{"compound": "ZnMg3Se4", "space_group": "P-43m, No. 215", "method": "DFT-r2SCAN", "net spin moment [μB/atom]": 0.0}
{"compound": "Pt7TmSb2", "space_group": "I4/mmm, No. 139", "method": "DFT-r2SCAN", "bulk modulus K [GPa]": 179}